r2SCAN meta-GGA run on AlLi₄O₆Tc [C2] finished: Al 3p partial density of states at the Fermi level per eV per Al atom = 0.002, Tc 4d partial density of states at the Fermi level per eV per Tc atom = 0.25, O 2p partial density of states at the Fermi level per eV per O atom = 0.033
r2SCAN meta-GGA run on As₃CaPd₄ [P4/mmm] finished: second-order elastic constant C11 = 166 GPa, second-order elastic constant C12 = 68.4 GPa, second-order elastic constant C13 = 96.8 GPa, second-order elastic constant C33 = 156 GPa, second-order elastic constant C44 = 31.4 GPa, second-order elastic constant C66 = 17.5 GPa
r2SCAN meta-GGA run on TiVZn [P2₁/m] finished: V/N = 15 Å³ per atom
r2SCAN shifted to the HSE06 gap run on BiCl₄Nd₃O₄ [Pmm2] finished: refractive index n (λ → ∞) = 2.06, high-frequency dielectric constant ε∞ = 4.25, n at 589 nm = 2.11, long-wavelength refractive-index anisotropy = 0.056, birefringence (λ = 589 nm) = 0.058, Abbe value = 34
r2SCAN+rVV10 run on MgSe₃Zr [P2₁/m] finished: formation energy from the elements = -1.5 eV atom⁻¹
r2SCAN meta-GGA run on Al₂CoFe₂PtTi₂ [P-4m2] finished: average Bader volume of Ti = 9.2 Å3, average Bader volume of Fe = 15.6 Å3, average Bader volume of Co = 17.4 Å3, average Bader volume of Pt = 24.3 Å3, average Bader volume of Al = 6.5 Å3
r2SCAN meta-GGA run on CuGa12Al6 [R-3] finished: Al 3p orbital occupancy per atom = 2.0, barycentre of the filled part of the Al 3p band referenced to the Fermi energy = -4.34 eV
r2SCAN meta-GGA run on Hf₂N [I4₁/amd] finished: Hf 5d partial density of states at the Fermi level per eV per Hf atom = 0.57, N 2p partial density of states at the Fermi level per eV per N atom = 0.084
r2SCAN meta-GGA run on Ba₃GeO₄ [Pmn2₁] finished: O 2p orbital occupancy per atom = 5.3, oxygen 2p band centre (filled states only, valence band top at zero) = -1.97 eV
r2SCAN + spin-orbit coupling run on Cu₂Fe₃Pd₆ [C2/m] finished: anisotropy constant K = 1.11 MJ/m³, MCA energy = 0.35 meV per magnetic atom, anisotropy field = 3.1 T, magnetic hardness parameter √(K/(μ₀M_s²)) = 1.33, theoretical (BH)_max = 156 kJ/m³, magnetization due to electron spin = 0.89 T
r2SCAN+rVV10 run on CsSe₄Y [P4/nbm] finished: principal component of the electric field gradient at the cesium site = -10.2 ×10²¹ V/m², ηQ(Cs) = 0.00, Cs quadrupolar coupling constant CQ (absolute value) = 0.848 MHz, highest Cs NQR frequency = 0.182 MHz, principal component of the electric field gradient at the yttrium site = 1.84 ×10²¹ V/m², ηQ(Y) = 0.00
r2SCAN+rVV10 run on BaCaCuTe3 [Cmcm] finished: wavelength of the reflectance dip = 690 nm, reflectance at the dip minimum = 9 %
r2SCAN meta-GGA run on CuFeTa₄ [P4/mcc] finished: shortest Cu–Cu distance = 2.43 angstrom, shortest Fe–Fe distance = 2.43 angstrom, Ta–Fe nearest-neighbor distance = 2.61 angstrom
r2SCAN meta-GGA run on O₁₅Pb₅TiZr₄ [Cm] finished: Pb 6s orbital occupancy per atom = 1.8, lead 6s band centre (filled states only, valence band top at zero) = -5.47 eV, Pb 6p orbital occupancy per atom = 0.9, lead 6p band centre (filled states only, valence band top at zero) = -2.84 eV, Zr 4d orbital occupancy per atom = 1.8, zirconium 4d band centre (filled states only, valence band top at zero) = -3.23 eV
r2SCAN+U+rVV10 run on CsTlMoBr6 [P-31c] finished: mean Bader effective charge QB of Cs = 0.88 e, mean Bader effective charge QB of Tl = 0.87 e, mean Bader effective charge QB of Mo = 1.58 e, mean Bader effective charge QB of Br = -0.55 e
r2SCAN meta-GGA run on AgCu₃ [C2/c] finished: Cu 3d orbital occupancy per atom = 9.8, barycentre of the filled part of the Cu 3d band referenced to the Fermi energy = -2.78 eV, Ag 4d orbital occupancy per atom = 9.8, barycentre of the filled part of the Ag 4d band referenced to the Fermi energy = -5.35 eV
r2SCAN meta-GGA run on Au₂Er₇Te₂ [C2/m] finished: total magnetic moment without the 4f contribution = 1 μB per formula unit, magnetization excluding 4f moments = 0.039 T, percent spin polarization at the Fermi level excluding 4f moments = 9
r2SCAN meta-GGA run on AuCTh₃ [Cmcm] finished: small-sphere absorption in water over the 400–700 nm range = 18 μm²/μm³, small-sphere absorption in water over the 700–1350 nm range = 4.0 μm²/μm³
r2SCAN meta-GGA run on Ga₃Mg₂Pd [P6₃/mmc] finished: unscreened intraband plasma energy = 5.52 eV, smallest principal Drude plasma energy ħω_p = 5.44 eV, first (lowest) plasmon energy = 14.74 eV, plasmonic figure of merit −ε′/ε″ at 633 nm = 0.58, solar absorptance at zero transmittance = 30 %, visible light transmittance of a 10 nm film = 14 %
r2SCAN meta-GGA run on O₁₂PuRb₂U₃ [R-3m] finished: μ_0M_s = 0.13 T
r2SCAN meta-GGA run on CeOS₂Sn [P4/nmm] finished: calculated SOC-corrected band gap = 0.00 eV
r2SCAN+rVV10 run on MgPSSe₂ [C2/m] finished: in-plane conduction-band effective mass = 0.47 m0, n-type DOS effective mass = 2.0 m0, conduction-band effective DOS at 300 K = 7.3e+19 per cm³, energy separation to the next conduction band = 0.00 eV, mh = 0.97 m0, in-plane hole mass = 0.75 m0
r2SCAN meta-GGA run on Ir₂MoRh₆ [C2/m] finished: CIE 1976 lightness = 90, redness (a*) = 0.00, b* = 2, C*ab = 2
r2SCAN meta-GGA run on In₁₅Sc₄Y [P4/mmm] finished: average imaginary part of the interband relative permittivity (800–2500 nm) = 35